First-principles data

We ran r2SCAN on CsMgBr3 (cesium magnesium bromide) [P6_3/mmc] and found that its volumetric mass density is 3.97 g/cm^3, its formation energy ΔE$_{cp}$ relative to the most competing phases is -33 meV/atom and its cohesive energy per atom is 3.18 eV/atom.